Computed values

With DFT (PBEsol), we obtain for a (001) film of Ag (about 8 Å thick, with Pd for the outermost Ag) (remark: doubtful) a DOS within ~0.2 eV of E_F of 0.558 states/eV per atom.

With r2SCAN meta-GGA, we obtain for iron incorporated on the ruthenium sublattice (Fe_Ru) in ruthenium diboride (Pmmn) (on 1 of 8 sublattice sites) an a-axis length of 2.857 Å, a b of 4.621 Å, a c-axis lattice parameter of 4.008 Å, a doped-site bond distance d_avg, averaged over the 8 nearest neighbours of 2.126 Å and a volume change per atom of -1.796 %.